Computed values

r2SCAN-L gives Al replacing Si in hexagonal LaRh6Si3Sb in P-6m2 (1 in 9) a density of states within about 0.4 eV of the Fermi energy of 0.416 states/eV per atom. PET-OMat-S (machine-learned potential) predicts that the (10-11) surface of CaSn2Bi2 in R-3m (11.6 Å film) has a specific surface energy of 0.6 J/m2. DFT-r2SCAN predicts that a (110) film of Mn2CoZn (about 8 Å thick) (remark: doubtful) has an E_vac − E_F of 4.4 eV. r2SCAN+SOC gives tetragonal ScHf2Si2 in P4/mbm a density of states within about 0.4 eV of the Fermi energy of 0.730 states/eV per atom. DFT-PBEsol predicts that the neutral As vacancy (site 3 of 3) in tetragonal Ca2Pd3AuAs4 in P-4m2 (40-atom cell) (remark: doubtful: it relaxed to a cell whose proportions differ from the given one's by over 8%) has a density of states within about 0.4 eV of the Fermi energy of 0.431 states/eV per atom. DFT-HSE06 gives the (10-11) surface of Cu3Si2 in R-3m (9.3 Å film) (remark: doubtful: it includes the strain energy of another functional's geometry) a specific surface energy of 1.1 J/m2. MACE-MPA-0+D3(BJ) (machine-learned potential) gives a neutral O interstitial in BaGa in R-3m (28-atom cell, Ba-rich) an E_f of -4.6 eV. DFT-r2SCAN gives the (010) face of monoclinic TlNi3O6 in C2/m (8.4 Å film) a largest atomic spin magnetic moment of 0.808 μB. DFT-r2SCAN predicts that the (001) surface of CrRh2 in I41/amd (5.6 Å film) (remark: doubtful) has an E_vac − E_F of 4.6 eV. DFT-r2SCAN gives the (11-20) face of trigonal Cd2ZnS2Te in P3m1 (10.4 Å film) an electron affinity (EA) of 4.0 eV. DFT-HSE06 predicts that a neutral Ru vacancy in RuPt2 in I4/mmm (27-atom cell) has a density of states within about 0.4 eV of the Fermi energy of 0.849 states/eV per atom. OFR2 gives the neutral Rh vacancy (10-fold site) in tetragonal Rh5In7 in I4mm (36-atom cell) a density of states within about 0.4 eV of the Fermi energy of 0.571 states/eV per atom. DFT-HSE06 predicts that a neutral C interstitial in Cr8Ru in I4/mmm (27-atom cell) has a density of states within about 0.4 eV of the Fermi energy of 0.606 states/eV per atom. DFT-HSE06 predicts that Cl substituting for P (next to 3 Ta and 3 W) in TaW2MoP4 in P-6m2 (1 in 16) has a substitution energy of 3.6 eV. DFT-r2SCAN predicts that Sb replacing Pt in L12 Pt3In in Pm-3m (1 in 24) has a density of states within about 0.4 eV of the Fermi energy of 0.445 states/eV per atom. DFT-HSE06 predicts that cubic Mo6CuPt in Pm-3 has an E_mix (ref. Mo3Pt and Mo3Cu, both Pm-3n) of -22.99 meV/atom.